We ran HSE06 hybrid DFT on Ta5AlC2 in P-6m2 and found that its calculated energy band gap is 0.00 eV.
When cubic thallium ytterbium bromide TlYbBr<sub>3</sub> in Pm-3m, cubic is calculated with HSE06+BSE, the index of refraction n at a wavelength of 589 nm accounting for electron-hole attraction is 2.189.
We ran DFT-LDA on CuAg6Sb2 in P-62m (remark: doubtful: it includes the strain energy of another functional's geometry) and found that its formation enthalpy is 0.20 eV atom⁻¹.
We ran HSE06 hybrid DFT on cubic intermetallic TiAgZn<sub>2</sub> in Fm-3m, cubic and found that its N(E) within ~0.2 eV of E<sub>F</sub> is 0.501 states/eV per atom, its average Fermi velocity is 4.304 10⁵ m/s, its G<sub>VRH</sub> is 42.49 GPa, its E<sub>VRH</sub> is 112.9 GPa, its elastic stiffness constant C<sub>11</sub> is 136.6 GPa and its elastic stiffness constant C<sub>12</sub> is 96.17 GPa.
We ran DD-r2SCANH on monoclinic ScSbSe<sub>3</sub> in P2<sub>1</sub>/m, monoclinic ((001) plane strained biaxially by +1.6%) and found that its calculated minimum vertical band gap is 1.636 eV.
When cubic intermetallic Re<sub>7</sub>Fe in Fm-3m, cubic is calculated with MS-PBEl, the N(E) within ~0.2 eV of E<sub>F</sub> is 0.783 states/eV per atom, the spin polarization P close to the Fermi level is -1.87 % and the maximum atom-resolved spin moment is 1.814 μB.
When H4FeO2Br2 in C2/m (spins 90° spiral) is calculated with DFT-LDA, the N(E) within ~0.4 eV of E<sub>F</sub> is 0.346 states/eV per atom, the maximum atom-resolved spin moment is 3.483 μB and the energy relative to the FM-initialized state is -2.746 meV per Fe atom.
We ran r2SCAN meta-GGA on tetragonal niobium molybdenum chromium nitride NbMo<sub>2</sub>CrN<sub>2</sub> in P4mm, tetragonal ((001) plane strained biaxially by +3%) (remark: doubtful) and found that its N(E) within ~0.2 eV of E<sub>F</sub> is 0.505 states/eV per atom, its spin polarization P close to the Fermi level is 6.11 %, its maximum atom-resolved spin moment is 2.989 μB, its strain energy is 27.67 meV per atom and its average in-plane stress (σ<sub>xx</sub> + σ<sub>yy</sub>)/2 (tensile > 0) is 11.50 GPa.
When trigonal VTi<sub>4</sub>S<sub>6</sub>Se<sub>4</sub> in P3m1, trigonal is calculated with PBEsol+DMFT, the largest local d moment surviving at long times in the paramagnet is 0.950 μB, the instantaneous d-shell moment (maximum over sites) is 2.011 μB and the quasiparticle mass enhancement is 1.815.
We ran r2SCAN meta-GGA on monoclinic indium gallium arsenide In<sub>2</sub>GaAs<sub>3</sub> in C2/m, monoclinic (pressurized to 4 GPa) and found that its N(E) within ~0.4 eV of E<sub>F</sub> is 0.263 states/eV per atom.
We ran PET-OMAD-S (machine-learned potential) on tetragonal cadmium hafnium fluoride CdHfF<sub>6</sub> in P4/mmm, tetragonal (33% unlike-species pairs, P4/mmm ordering) and found that its cell volume per atom is 19.4 Å³ per atom.
When monoclinic Nb<sub>2</sub>GeO<sub>6</sub> in C2/c, monoclinic is calculated with GW (G0W0 from HSE06), the calculated energy band gap is 3.47 eV.